DFT results

Al2 Ga1 In1 N3 P1 (Pm) was studied in MACE-MPA-0 (machine-learned potential), where its ΔE_mix vs. Pm InGaAl2N4 and Pm InGaAl2P4 equals 186.0 meV/atom.